First-principles data

With one-shot HSE06 on r2SCAN+rVV10 orbitals and geometries, we obtain for an unsupported (111) nanosheet comprising 5 cationic layers of m-Hf0.5Zr0.5O2 (P21/c) (layered Hf/Zr ordering, 3 adsorbed HCl per face, 49 Å² surface cell) (remark: not checked against measurements; sensitive to the arrangement of H) a change in ionization potential relative to the bare film (from the bulk VBM, averaged over both surfaces) of 1.77 eV.